First-principles data

| Formula | Symmetry | System | Theory | Remark | Result |
|---|---|---|---|---|---|
| cubic Si (silicon) | #227 | Ir substituting for Si at the 90° Shockley partial, Burgers vector 1/6⟨112⟩, line along ⟨110⟩, glide plane (111), core structure: glide set, with the double-period reconstruction, one defect per 15.4 Å of line | r²SCAN | this method missed its lab check | binding energy to the dislocation (positive = attractive) for a mid-gap Fermi level, charge state -1 at the core and +1 in the bulk 0.67 eV; dislocation binding energy of the defect with charge +1, positive if attractive 0.10 eV; dislocation binding energy of the defect with charge 0, positive if attractive 0.47 eV; dislocation binding energy of the defect with charge -1, positive if attractive 1.10 eV |
| cubic GaP (gallium phosphide) | #216 | indium on the gallium sublattice at the Ga core of an undissociated 60° perfect dislocation, Burgers vector 1/2⟨110⟩, line along ⟨110⟩, glide plane (111), core structure: glide set, with a 5/7 ring and a single period, one defect per 15.4 Å of line | HSE06 on r²SCAN geometries | the same calculation in r2SCAN missed its lab check in Si | segregation energy to the dislocation with E_F at VBM + 0.28 eV, sign chosen so that positive means attraction 0.40 eV; segregation energy to the dislocation with E_F at VBM + 1.51 eV, sign chosen so that positive means attraction 0.45 eV |
| cubic AlAs (aluminum arsenide) | #216 | V_Al at the Al core of the 30° Shockley partial dislocation, Burgers vector 1/6⟨112⟩, line along ⟨110⟩, glide plane (111), core structure: glide set, with its core atoms paired along the line, one defect per 16.1 Å of line | r²SCAN | this method missed its lab check in Si; the core shifts or is rebuilt, so it depends on the defects' spacing; includes the potential of a charged line, which depends on the cell | binding energy to the dislocation (positive = attractive) for a mid-gap Fermi level, charge state +1 at the core and -2 in the bulk 2.66 eV; dislocation binding energy of the defect with charge +1, positive if attractive 3.62 eV; dislocation binding energy of the defect with charge -1, positive if attractive 2.32 eV |
| cubic Nb (niobium) | #229 | Nb-site Pt impurity at the screw dislocation (b = 1/2⟨111⟩), Burgers vector 1/2⟨111⟩, line along ⟨111⟩, one defect per 8.5 Å of line | RPBE on PBEsol geometries | the same calculation in r2SCAN missed its lab check in other metals; only the best place tried, as it's hardly bound or is repelled | segregation energy to the dislocation, sign chosen so that positive means attraction -0.08 eV |